Computed values

H-precovered GaN(000-1), reaction GaCl(g) + H* → GaHCl* (insertion in a surface bond) at a surface N atom, fractional H surface coverage 0.75, slab supercell with 1.05 nm² surface area per side; ωB97M-V//r2SCAN+rVV10 (remark: not checked against measurements); adsorption energy before reaction (negative if bound): -1.50 eV; reaction energy (from the separated reactants to the product): -0.82 eV
wurtzite AlN with In on 16.7% of the cation sites and La on 16.7% of the cation sites, stress-free, one quasi-random Al32In8La8N48 cell; LDA; longitudinal sound speed along c at open circuit: 7.65 km/s
α-cristobalite SiO2(101) with single silanols (one OH per surface Si) at 4.9 per nm², reaction O-Ni(C5H5)* + H2S → O-Ni(SH)* + CpH (co-reactant's ligand exchange; following O-H* + NiCp2 → O-Ni(C5H5)* + CpH; the grafted Ni is bonded to one O of the surface), 1.63 nm² supercell; r2SCAN+rVV10; length of the new Ni-S bond in the product: 2.14 Å
monoclinic HfO2(001) hydroxylated to 7.6 bridged OH groups/nm², O atom (bonded to C) of intact adsorbed CO, θ = 0.95 nm⁻²; r2SCAN on r2SCAN+rVV10 geometries; Bader charge of O (ground state): -1.13 e
individual W adatom on Cu(100) in the presence of 0.25 ML of coadsorbed N; transition-state theory on PBEsol (remark: not checked against measurements; the adatom is metastable, as it's lower once it enters or rearranges the surface; the added element's arrangement is assumed; the prefactor is assumed, and may be tenfold off); rate per path of hopping in the easiest direction (25 °C): 1e-15 s⁻¹; rate per path of hopping in the easiest direction (100 °C): 4.9e-10 s⁻¹; rate per path of hopping in the easiest direction (250 °C): 0.0016 s⁻¹; rate per path of hopping in the easiest direction (400 °C): 6.9 s⁻¹
Cl adsorbed as a single atom on NiSi(111) with Ni/Si termination and 7.8 Ni per nm² preadsorbed, supercell area of 1.16 nm²; optB88-vdW//rev-vdW-DF2 (remark: the same calculation in rev-vdW-DF2 missed its lab check on clean surfaces); adsorption energy (negative if bound): -3.91 eV; change in adsorption energy from the clean surface (positive if weaker): -0.10 eV
amorphous In-Ga-O with In:Ga = 2:1, O atom (bonded to 3 Ga; 2.65 Å from the defect) at an O vacancy holding two H (charge 0; as two H on metals; the missing O was bonded to 2 In and 2 Ga; nearest metals Ga at 2.0 Å, Ga at 2.0 Å, In at 2.6 Å, In at 2.6 Å and Ga at 3.5 Å); r2SCAN (remark: such values missed their lab check; a learned potential made the glass); quadrupole coupling C_Q of ¹⁷O: 4.67 MHz; field-gradient asymmetry η: 0.78
bare GaP(110), etch step CHF3(g) → CHF2 (on 1 P) + F (on 1 Ga) (CHF3 breaking its C-F bond), 1.25 nm² cell; r2SCAN+rVV10; F-C distance at the transition state (a bond that the reaction breaks): 1.91 Å; lower bound on the transition state's imaginary frequency: 532 cm-1